DFT results

Sc4InN5 [C2/m] / PET-MAD-S 1.6 (machine-learned potential) / bulk modulus 189 GPa
SbTaS$_4$ [Cm, no. 8], at 4.5 gigapascals / r2SCAN+rVV10 / computed band gap 0.00 eV